Calculated properties

Rb2LiIrCl6 (space group I4/m) was studied in r²SCAN (remark: doubtful), where its lowest optical phonon at the zone centre (negative if imaginary) equals 27.71 cm⁻¹.
Within PBEsol, strontium pyrotantalate (space group No. 63) (at a pressure of 20 GPa) is found to have a lowest optical phonon at the zone centre (negative if imaginary) of -128.0 cm⁻¹, a mean electronic relative permittivity of 4.750 and a long-wavelength refractive index (mean over directions) of 2.179.
CaSr3Zn2 (space group No. 123) was studied in HSE06, where its lowest optical phonon at the zone centre (negative if imaginary) equals 46.57 cm⁻¹.
Ca2HfZrAs4 (space group P2/m) was studied in HISS, where its lowest optical phonon at the zone centre (negative if imaginary) equals 76.70 cm⁻¹.
Al2As4Ca2Sr (space group No. 12) was studied in PET-OMat-S (machine-learned potential), where its lowest optical phonon at the zone centre (negative if imaginary) equals 79.50 cm⁻¹.
Within r²SCAN, AlGa2In2Sb5 (space group No. 160) is found to have a lowest optical phonon at the zone centre (negative if imaginary) of 28.43 cm⁻¹, a mean lattice thermal conductivity at 300 K of 13.20 W/(m K), a lattice thermal conductivity across the c axis at 300 K of 15.01 W/(m K) and a mean lattice thermal conductivity at 300 K with a single isotope of each element of 13.36 W/(m K).
Within r²SCAN+D4, MgZn3Se4 (space group P-43m) is found to have a lowest optical phonon at the zone centre (negative if imaginary) of 69.99 cm⁻¹, a mean electronic relative permittivity of 5.780, a long-wavelength refractive index (mean over directions) of 2.404 and a birefringence (extraordinary less ordinary index) of 0.000.
Within LDA, I6Pb2Sn (space group No. 166) is found to have a lowest optical phonon at the zone centre (negative if imaginary) of 14.89 cm⁻¹.
CaIn3 (space group No. 221) was studied in PBEsol, where its lowest optical phonon at the zone centre (negative if imaginary) equals 77.06 cm⁻¹, its electron-phonon coupling constant λ equals 0.478 and its electrons' mean free path at 300 K equals 9.865 nm.
Within HSE06, Hf3OTa (space group No. 221) (uniaxial strain ∥ [110]: +3%) is found to have a lowest optical phonon at the zone centre (negative if imaginary) of 99.74 cm⁻¹.
Within r²SCAN, CdF6Mo (space group No. 148) is found to have a lowest optical phonon at the zone centre (negative if imaginary) of 100.4 cm⁻¹.
Within PET-OMAD-S (machine-learned potential), dimolybdenum carbide (space group No. 166) is found to have a lowest optical phonon at the zone centre (negative if imaginary) of 157.5 cm⁻¹.